Task: estimate the r2SCAN+rVV10 result for one Mn atom on free-standing monolayer 1H-MoSe2 with one Se vacancy in the upper face (where it lands from above) (remark: this method missed its lab check).
Answer: vertical displacement from the sheet midplane, upward positive 1.85 angstrom

Q: What does r2SCAN+rVV10 give for Pd adatom on free-standing 1L 1H-MoS₂ with one top-face S atom exchanged for O (as adsorbed, incident from above) (remark: this method missed its lab check)?
A: The vertical displacement from the sheet midplane, upward positive is 2.85 angstrom.

Task: estimate the r2SCAN+rVV10 result for one Ta atom on free-standing monolayer 1H-MoSe2 with O in place of one Se of the upper face (where it lands from below) (remark: this method missed its lab check; the atom pulls one of the sheet's from its place).
Answer: vertical displacement from the sheet midplane, upward positive -1.98 angstrom

Q: What does r2SCAN+rVV10 give for one molybdenum atom on an unsupported hexagonal BN monolayer with a 21.8° tilt boundary of five- and seven-membered rings, with B-B bonds (TS for passing through the sheet)?
A: The vertical displacement from the sheet midplane, upward positive is 0.24 angstrom, the Bader charge on the Mo atom is 0.76 e, the Hirshfeld atomic spin moment, Mo is 1.41 μB, the total spin moment of the cell is 2 μB, the minimum Mo–N distance is 1.94 angstrom and the minimum Mo–B distance is 1.94 angstrom.

Task: estimate the r2SCAN+rVV10 result for one Mn atom on free-standing monolayer 1H-WSe2 with one Se vacancy in the upper face (where it lands from above) (remark: this method missed its lab check).
Answer: vertical displacement from the sheet midplane, upward positive 1.85 angstrom

Task: estimate the rev-vdW-DF2 result for 1H-NbS₂ monolayer, free-standing, with one top-side S point vacancy and one Zn atom (TS for passing through the sheet).
Answer: vertical displacement from the sheet midplane, upward positive -1.70 angstrom, Bader charge on the Zn atom 0.73 e, Hirshfeld atomic spin moment, Zn 0.00 μB, total spin moment of the cell 0 μB, minimum Zn–S distance 2.26 angstrom and minimum Zn–Nb distance 2.91 angstrom

Q: What does r2SCAN+rVV10 give for one iron atom on an unsupported hexagonal BN monolayer with a 21.8° tilt boundary of five- and seven-membered rings, with N-N bonds (relaxed adsorption configuration, approached from below) (remark: this method missed its lab check)?
A: The vertical displacement from the sheet midplane, upward positive is -2.01 angstrom.

Q: What does r2SCAN+rVV10 give for one Ir atom on free-standing monolayer h-BN with a 21.8° tilt boundary of pentagons and heptagons, with B-B bonds (where it lands from above) (remark: this method missed its lab check)?
A: The vertical displacement from the sheet midplane, upward positive is 2.06 angstrom.